DFT results

r2SCAN gives Sc<sub>5</sub>ZrZn<sub>4</sub> in P4/mmm a number of 3d electrons per scandium atom in filled states of 2.1, an occupied Sc 3d band center relative to the Fermi level of -1.42 eV, a number of 4d electrons per zirconium atom in filled states of 3.3, an occupied Zr 4d band center relative to the Fermi level of -0.99 eV, a number of 3d electrons per zinc atom in filled states of 9.9 and an occupied Zn 3d band center relative to the Fermi level of -7.23 eV.

r2SCAN predicts that Mg<sub>5</sub>Ag<sub>4</sub> in I4/mmm has a number of 4d electrons per silver atom in filled states of 9.9 and an occupied Ag 4d band center relative to the Fermi level of -5.31 eV.

r²SCAN+rVV10 predicts that C<sub>3</sub>H<sub>8</sub>ON<sub>2</sub> in P2<sub>1</sub>2<sub>1</sub>2 has a number of 2p electrons per carbon atom in filled states of 2.7, a mean energy of the filled carbon 2p states measured from the valence band edge of -5.30 eV, a number of 1s electrons per hydrogen atom in filled states of 0.7, a mean energy of the filled hydrogen 1s states measured from the valence band edge of -5.91 eV, a number of 2p electrons per oxygen atom in filled states of 4.8 and a mean energy of the filled oxygen 2p states measured from the valence band edge of -2.79 eV.

r2SCAN predicts that Ba2AgGe3 in Fmmm has a number of 4p electrons per germanium atom in filled states of 3.4 and an occupied Ge 4p band center relative to the Fermi level of -2.60 eV.

r2SCAN gives AuCr4S8 in F-43m a number of 5d electrons per gold atom in filled states of 9.3, an occupied Au 5d band center relative to the Fermi level of -4.10 eV, a number of 3d electrons per chromium atom in filled states of 4.7, an occupied Cr 3d band center relative to the Fermi level of -2.24 eV, a number of 3p electrons per sulfur atom in filled states of 4.5 and an occupied S 3p band center relative to the Fermi level of -3.04 eV.

r²SCAN+rVV10 gives Sr<sub>8</sub>InBi<sub>5</sub> in I-4 a number of 6p electrons per bismuth atom in filled states of 4.8 and an occupied Bi 6p band center relative to the Fermi level of -1.31 eV.

r2SCAN gives Mg<sub>2</sub>NiPd in P4/mmm a number of 3d electrons per nickel atom in filled states of 9.1, an occupied Ni 3d band center relative to the Fermi level of -1.76 eV, a number of 4d electrons per palladium atom in filled states of 9.6 and an occupied Pd 4d band center relative to the Fermi level of -3.36 eV.

r2SCAN predicts that Ag<sub>2</sub>B<sub>2</sub>Se<sub>3</sub>S in C2 has a number of 4d electrons per silver atom in filled states of 9.9, a mean energy of the filled silver 4d states measured from the valence band edge of -3.41 eV, a number of 2p electrons per boron atom in filled states of 2.3, a number of 4p electrons per selenium atom in filled states of 4.4, a mean energy of the filled selenium 4p states measured from the valence band edge of -3.34 eV and a number of 3p electrons per sulfur atom in filled states of 4.4.

r2SCAN gives BaY(BO<sub>3</sub>)<sub>2</sub> in C2/c a number of 2p electrons per oxygen atom in filled states of 4.9 and an occupied O 2p band center relative to the Fermi level of -2.44 eV.

r²SCAN+rVV10 predicts that C6H10Br2HgN2S4 in P-1 has a number of 2p electrons per nitrogen atom in filled states of 3.6, a mean energy of the filled nitrogen 2p states measured from the valence band edge of -5.92 eV, a number of 1s electrons per hydrogen atom in filled states of 0.6, a mean energy of the filled hydrogen 1s states measured from the valence band edge of -5.85 eV, a number of 5d electrons per mercury atom in filled states of 10 and a mean energy of the filled mercury 5d states measured from the valence band edge of -5.59 eV.

r²SCAN+U gives MgZnNiTi<sub>3</sub>O<sub>9</sub> in P3 a number of 3d electrons per zinc atom in filled states of 9.9, a mean energy of the filled zinc 3d states measured from the valence band edge of -4.20 eV, a number of 3d electrons per nickel atom in filled states of 8.2, a mean energy of the filled nickel 3d states measured from the valence band edge of -2.36 eV, a number of 3d electrons per titanium atom in filled states of 1.9 and a mean energy of the filled titanium 3d states measured from the valence band edge of -3.10 eV.

r²SCAN+rVV10 gives Cs<sub>2</sub>Mg<sub>2</sub>BiSb in P4mm a number of 5p electrons per cesium atom in filled states of 6.0, a mean energy of the filled cesium 5p states measured from the valence band edge of -9.64 eV, a number of 6s electrons per bismuth atom in filled states of 1.8, a mean energy of the filled bismuth 6s states measured from the valence band edge of -10.02 eV, a number of 6p electrons per bismuth atom in filled states of 4.8 and a mean energy of the filled bismuth 6p states measured from the valence band edge of -1.37 eV.

r2SCAN gives Zr<sub>2</sub>IrCu in Fm-3m a number of 4d electrons per zirconium atom in filled states of 3.1, an occupied Zr 4d band center relative to the Fermi level of -2.76 eV, a number of 5d electrons per iridium atom in filled states of 7.9, an occupied Ir 5d band center relative to the Fermi level of -3.51 eV, a number of 3d electrons per copper atom in filled states of 9.7 and an occupied Cu 3d band center relative to the Fermi level of -3.41 eV.

r²SCAN+rVV10 predicts that moctezumite (PbUTe<sub>2</sub>O<sub>8</sub>) has a number of 2p electrons per oxygen atom in filled states of 4.8 and a mean energy of the filled oxygen 2p states measured from the valence band edge of -2.46 eV.

r2SCAN gives Tl2HfSi2O7 in P21/m a number of 6s electrons per thallium atom in filled states of 1.8, a mean energy of the filled thallium 6s states measured from the valence band edge of -2.65 eV, a number of 6p electrons per thallium atom in filled states of 0.5, a mean energy of the filled thallium 6p states measured from the valence band edge of -2.79 eV, a number of 5d electrons per hafnium atom in filled states of 1.7 and a mean energy of the filled hafnium 5d states measured from the valence band edge of -3.63 eV.

r²SCAN+rVV10 gives (NO<sub>2</sub>)ClO<sub>4</sub> in C2/c a number of 2p electrons per nitrogen atom in filled states of 2.2, a mean energy of the filled nitrogen 2p states measured from the valence band edge of -11.24 eV, a number of 3p electrons per chlorine atom in filled states of 1.4, a mean energy of the filled chlorine 3p states measured from the valence band edge of -7.02 eV, a number of 2p electrons per oxygen atom in filled states of 4.3 and a mean energy of the filled oxygen 2p states measured from the valence band edge of -3.79 eV.

r²SCAN+rVV10 gives PbUF<sub>7</sub> in P-1 a number of 5f electrons per uranium atom in filled states of 2.4, a mean energy of the filled uranium 5f states measured from the valence band edge of -2.49 eV, a number of 2p electrons per fluorine atom in filled states of 5.4 and a mean energy of the filled fluorine 2p states measured from the valence band edge of -4.18 eV.

r2SCAN predicts that BaIr<sub>4</sub>B<sub>4</sub> in P4<sub>2</sub>/n has a number of 5p electrons per barium atom in filled states of 5.9, an occupied Ba 5p band center relative to the Fermi level of -12.81 eV, a number of 5d electrons per iridium atom in filled states of 7.9, an occupied Ir 5d band center relative to the Fermi level of -3.86 eV, a number of 2p electrons per boron atom in filled states of 2.5 and an occupied B 2p band center relative to the Fermi level of -5.08 eV.

r2SCAN gives Fe<sub>2</sub>NiGe<sub>2</sub> in Pmma a number of 4p electrons per germanium atom in filled states of 3.0 and an occupied Ge 4p band center relative to the Fermi level of -4.07 eV.

r2SCAN gives SrCuGa<sub>3</sub> in I4mm a number of 3d electrons per copper atom in filled states of 9.7, an occupied Cu 3d band center relative to the Fermi level of -3.29 eV, a number of 4s electrons per gallium atom in filled states of 1.2, an occupied Ga 4s band center relative to the Fermi level of -6.11 eV, a number of 4p electrons per gallium atom in filled states of 2.4 and an occupied Ga 4p band center relative to the Fermi level of -2.91 eV.

r2SCAN gives CaPdPtGa<sub>2</sub> in I-4m2 a number of 4p electrons per gallium atom in filled states of 2.4 and an occupied Ga 4p band center relative to the Fermi level of -3.17 eV.

r2SCAN gives gamma-brass Cu<sub>5</sub>Zn<sub>8</sub> a number of 3d electrons per copper atom in filled states of 9.8, an occupied Cu 3d band center relative to the Fermi level of -3.39 eV, a number of 3d electrons per zinc atom in filled states of 10 and an occupied Zn 3d band center relative to the Fermi level of -7.74 eV.

r2SCAN gives CrMnRu<sub>4</sub> in Amm2 a number of 3d electrons per chromium atom in filled states of 4.9, an occupied Cr 3d band center relative to the Fermi level of -2.17 eV, a number of 3d electrons per manganese atom in filled states of 5.6, an occupied Mn 3d band center relative to the Fermi level of -2.97 eV, a number of 4d electrons per ruthenium atom in filled states of 7.3 and an occupied Ru 4d band center relative to the Fermi level of -3.08 eV.

r2SCAN predicts that NbV<sub>2</sub>Mn<sub>3</sub> in P4/mmm has a number of 4d electrons per niobium atom in filled states of 4.5, an occupied Nb 4d band center relative to the Fermi level of -1.98 eV, a number of 3d electrons per vanadium atom in filled states of 3.9, an occupied V 3d band center relative to the Fermi level of -1.93 eV, a number of 3d electrons per manganese atom in filled states of 5.8 and an occupied Mn 3d band center relative to the Fermi level of -2.47 eV.